Task: estimate the r2SCAN+rVV10 result for non-polar orthorhombic (Pbcn) HfO2 with Y on 3.12% of the cation sites and V on 3.12% of the cation sites (stress-free, one quasi-random Hf30YVO64 cell).
Answer: effective coordination number of Y 5.8, mean bond length around Y 2.222 angstrom, effective coordination number of Hf 5.8, mean bond length around Hf 2.078 angstrom, effective coordination number of V 4.9 and mean bond length around V 1.847 angstrom

Q: What does r2SCAN+rVV10 give for yttrium-doped HfO2 in the polar Pca2_1 phase, Y on 6.25% of cation sites with compensating V_O on 1.56% of O sites (film constrained in plane to the (111) net of the polar phase, biaxially strained by +2%, own lowest-energy orientation, alloy modeled by one Hf30Y2O63 SQS)?
A: The effective coordination number of Y is 6.3, the mean bond length around Y is 2.271 angstrom, the effective coordination number of Hf is 6.6, the mean bond length around Hf is 2.138 angstrom, the effective coordination number of O is 3.3 and the mean bond length around O is 2.143 angstrom.